{"formula": "matlockite-type SrIF (001)", "xc": "r2SCAN+rVV10", "surface energy per unit area [J m-2]": 0.13}
{"formula": "L12 ScIn3", "sg": "Pm-3m", "xc": "DFT-LDA", "E_f [eV/atom]": -0.40}
{"formula": "La3V2N6", "sg": "I4/mmm", "xc": "r2SCAN meta-GGA", "elongation of the equilibrium crystal habit": 1, "equilibrium crystal shape (ECS) flatness": 1.47, "area fraction of the dominant facet family in the Wulff shape [%]": 37, "average surface energy of the equilibrium crystal shape [J m-2]": 1.12, "nanoparticle formation energy (size 5 nm) [eV/atom]": -1.404, "particle sphericity from the Wulff construction": 0.91}
{"formula": "NbNi2 (210)", "sg": "Fd-3m", "xc": "r2SCAN meta-GGA", "work function [eV]": 4.20}